Calculated properties

Within PBE0-D3(BJ)//ωB97X-D3(BJ), gaseous TiI2 (name: titanium diiodide) is found to have a vertical ionization energy of 8.06 eV.

(Y, Al) co-substituted perovskite CaTiO₃ (4 Y on Ca sites and 4 Al on Ti sites per 8 formula units) (one SQS supercell relaxed to zero stress, P1 symmetry, pseudocubic a ≤ b ≤ c) was studied in GGA-PBEsol (remark: not checked against measurements; the perovskite cell's tilts and polarity may come from its cation order; includes local shifts around the defects), where its site-averaged Ti polar displacement δa equals 0.012 Å, its average polar displacement of Ti along b equals 0.017 Å and its average Ti polar off-centering along c equals 0.011 Å.

Fe2 cluster adsorbed on the bare TiN(111) surface with Ti termination (most favorable adsorption geometry found, cluster unreacted with the surface) was studied in GGA-PBEsol (remark: the same calculation in r2SCAN+rVV10 missed its lab check; the slab's magnetism may be an artefact), where its binding energy per atom relative to isolated adatoms (positive = bound) equals 0.19 eV, its energy required to detach a single atom from the cluster onto the bare surface as an isolated adatom equals 0.37 eV, its excess energy per atom relative to the bulk metal equals 0.79 eV and its E_bind per atom, free-atom reference (positive = stable) equals 4.87 eV.

Within RPBE//rev-vdW-DF2, the CCCH₂CH₂CHCHCHCH₂ ring adsorbed on Rh(211) (remark: the same calculation in rev-vdW-DF2 missed its lab check) is found to have a formation energy referenced to gas-phase CH₄ and H₂ of 9.17 eV.

Within RPBE//rev-vdW-DF2, the reaction CHCO* → CH* + CO* on Ir(111) (remark: not checked against measurements) is found to have a ΔE_rxn (species adsorbed separately) of -1.37 eV.

Within LAK + a wind-force scattering model, the vacancy-mediated Hf self-diffusion jump in Hf₂Si (I4/mcm, tetragonal) (migration path of 3.11 Å, initial-to-final site vector (0.19, -0.19, -0.5) in crystal coordinates) (remark: the same calculation in r2SCAN missed its lab check; its sign is often wrong in transition metals) is found to have an electron-wind parameter K = ρZ_wind for I ∥ jump vector, counted negative when the wind drives the atom along the electron flow of 330 μΩ cm.

A surface Al atom (bonded to 6 Ni and 3 Al, and to Cl and P of the adsorbate; level with the adsorbate-free surface's top heavy atom) beside reacted PCl3 (split into P (on Al and Ni) and 3 × Cl (on Al and Ni)) on bare, unpassivated (110) NiAl (adsorbate coverage of 1.08 per nm²) was studied in PBEsol ΔSCF on r2SCAN+rVV10 geometries (remark: its lab check passed, but had no case like this; other products may be lower), where its ΔBE(Al 2p3/2) vs. the substrate peak equals 0.67 eV.

the gas-phase reaction Hf(CH3O)(MeCp)2(CH3) + Si(NH2)4 → Hf(NHSi(NH2)3)(CH3O)(MeCp)(CH3) + MeCpH (second reactant: a molecular model of an amino group; surface modeled: silicon nitride; MeCpH: 1-methylcyclopentadiene) was studied in ωB97M-V//ωB97X-D3(BJ) (remark: not checked against measurements; another of the model's groups binds in the highest saddle, which may lie too low), where its enthalpy of activation at 298 K (singlet pathway, from separated reactants) equals 88.0 kJ mol⁻¹.

Within r2SCAN + T-matrix and Boltzmann transport, the Ga_B defect in BN (F4̄3m, cubic) (neutral charge state) (remark: this method missed its lab check) is found to have a defect concentration at which κ_latt(300 K) is 10% below its defect-free value of 3.3e+18 cm^-3 and a defect concentration at which κ_latt(300 K) is 50% below its defect-free value of 6.7e+19 cm^-3.

The V_N–O_N pair in beta-Si₃N₄ (charge +1, spin 1/2, on the N site with 3 Si at a mean 1.73 Å and the N site with 3 Si at a mean 1.74 Å, about Cs symmetry, nucleus: Si with 3 N at 1.72 to 1.75 Å, 2.71 Å from the atom with the most spin) was studied in PBEsol on HSE06 geometries (remark: this charge is never the stable one; the isotropic part lacks core polarization), where its ²⁹Si a_iso equals -238 MHz and its ²⁹Si dipolar hyperfine coupling T (A∥ = a_iso + 2T) equals -16.9 MHz.

Within harmonic transition-state theory on r2SCAN+rVV10//rev-vdW-DF2, the surface dissociation step CH₂NH* + * → CH₂N* + H* on Al/Rh-terminated RhAl(110) (remark: the same calculation in rev-vdW-DF2 missed its lab check on barriers) is found to have a log10 kf(200 °C) in s⁻¹ of 6.1, a log10 kf(300 °C) in s⁻¹ of 7.4, a log10 kf(400 °C) in s⁻¹ of 8.3, a log10 of the backward rate constant in site⁻¹ s⁻¹ at 300 °C and unit coverages of 2.0 and a log10 of the reactive sticking probability at 300 °C of 0.0.

Within CCSD(T)//ωB97X-D3(BJ), Cl-atom loss on electron ionization of gaseous PHCl₂ (products: PHCl⁺ + Cl + 2 e⁻) (remark: not checked against measurements) is found to have a reaction threshold energy from thermochemistry at 0 K of 12.32 eV.

Within r2SCAN on r2SCAN+rVV10 geometries, an N atom (bonded to 2 C, and to Hf of the surface) of intact adsorbed imidazole on hydroxylated monoclinic HfO₂(1̄11) surface (2.3 terminal OH/nm², 2.3 bridging OH/nm²) (adsorbate coverage of 0.76 per nm²) is found to have a ground-state partial charge on N from Bader analysis of -1.36 e, a final-state partial charge on N from Bader analysis, including the charge of the core hole of -1.20 e and an adsorbate's uptake of Bader electrons in response to core ionisation (overstates the charge transfer) of 0.15.

Within LDA on r2SCAN+rVV10 geometries, a wurtzite-phase Al₀.₆₇Sc₀.₃₃N(0001) layer between two molybdenum (110) contacts held at the same potential (8 cation planes thick, ordered alloy with zigzag chains of the rarer cation, bcc Mo strained to fit the film, abrupt single-domain model, with 2/3 N added for each outermost cation at its top interface, at the top electrode) (remark: the same calculation in r2SCAN+rVV10 missed its lab check; an electrode reconstructed; includes any change in the interface's bonding) is found to have a switching-induced shift of the electron injection barrier (P away from minus toward the electrode) of 0.12 eV.

the gas-phase dissociative electron attachment e⁻ + GaMe(NHtBu) → Ga(NHtBu) + CH3⁻ was studied in r2SCAN-D4//ωB97X-D3(BJ) (remark: not checked against measurements), where its reaction threshold energy from thermochemistry at 0 K equals 1.25 eV.

Within rev-vdW-DF2, Mo(NH₃)F₄(ad) → Mo(NH₂)F₄(ad) + H(ad) on β-Mo₂N(001) (Mo/N-terminated) (remark: this method puts whole depositions too far uphill) is found to have a ΔE_rxn (species adsorbed separately) of -0.46 eV.

Within r²SCAN, an O atom (bonded to 1 In, 1 Ga and 1 Zn; 3.25 Å from the defect) at an O vacancy (charge +2; the missing O was bonded to 1 In, 1 Ga and 1 Zn; nearest metals Ga at 2.1 Å, Zn at 2.1 Å, In at 2.3 Å, In at 3.7 Å and In at 3.8 Å) in amorphous multicomponent oxide with In, Ga and Zn cations in a mole ratio of 2:1:1 (remark: such values missed their lab check; a learned potential made the glass) is found to have a ¹⁷O C_Q of 5.66 MHz and a quadrupolar asymmetry of 0.39.

A surface Mo atom (bonded to 10 Mo, and to 2 C and Ru of the adsorbate; 0.1 Å below the adsorbate-free surface's top heavy atom) beside the adsorbed product of the step Ru(dmbd)(CO)3 → Ru(dmbd)(CO)2* + CO* (dmbd = 2,3-dimethylbutadiene) on bare Mo(110) slab (adsorbate coverage of 0.89 per nm²) was studied in r2SCAN+rVV10 (remark: the product may have lower forms), where its shortest Mo–Mo bond length equals 2.62 Å, its largest bonded Mo–Mo distance equals 3.20 Å, its minimum Mo–C bond distance to the adsorbed species equals 2.17 Å, its maximum Mo–C bond distance to the adsorbate equals 2.18 Å and its r(Mo_surf–Ru_ads) equals 2.71 Å.

Within r²SCAN, a free-standing (001) slab, 1.18 nm thick, of NbAs (I4₁md, tetragonal) (asymmetric slab of 8 atomic layers, ordered Cl adlayer (8.3 atoms/nm²) on the Nb-terminated top surface, 300 K, transport along the higher-conductivity in-plane <100> direction) (remark: not checked against measurements; for the clean film: magnetic here, unlike the bulk, perhaps spuriously) is found to have a G_bal/G_bal,clean along the same crystal direction of 1.63.

The Nᵢ–C_Si pair in diamond cubic Si (charge +1, Cs symmetry, local vibrational mode: the highest of 5, mainly a stretch of Si-N) was studied in HSE06 at r2SCAN's lattice, where its harmonic vibrational frequency (64-site supercell, single k-point) equals 904 cm⁻¹.

the reaction Ru(chd)* + O* → Ru(cyclo[CH2CHCHCHCHCH])* + OH* on Ru(0001) (chd: 1,3-cyclohexadiene) was studied in optB88-vdW//rev-vdW-DF2 (remark: the same calculation in rev-vdW-DF2 missed its lab check), where its Ea relative to separately adsorbed reactants equals 1.38 eV.

Within LAK ΔSCF on r2SCAN geometries, an O atom (neighbours Ga at 1.84 Å (which has 4 O), Zn at 2.02 Å (4 O), In at 2.09 Å (6 O)) in amorphous InGaZnO4 of low density (4.75 g/cm³) (defect-free, quenched sample 3) (remark: not checked against measurements; a learned potential made the glass) is found to have an O 1s BE shift vs. mean O BE of the defect-free film of -0.20 eV.

cleavage of the Rh(OH)₂–O bond in gas-phase RhO(OH)₂ was studied in PBE0-D3(BJ)//ωB97X-D3(BJ) (remark: not checked against measurements), where its bond dissociation energy (BDE) at 0 K equals 3.77 eV.

Within r2SCAN-D4/SMD//B3LYP-D4, HCl-mediated W–O bond scission in the WO₃ model cluster WO₂(OH)-OWO₂OH in water (1 M pre-complexed etchant, +3 explicit H2O, new metal-ligand bond forms first) (remark: this method missed its lab check; no saddle was found, so a constrained structure stands in for it; in ωB97M-V/SMD it lies below a neighboring minimum, so is no barrier from that side; includes the metal's uptake of water; the metal may hold too few waters; forms with a further bridge, which can be much lower, were left out) is found to have a Gibbs free energy of TS3 (W-O bond cleavage) relative to the separated reactants at 25 °C of 8.6 kJ mol⁻¹.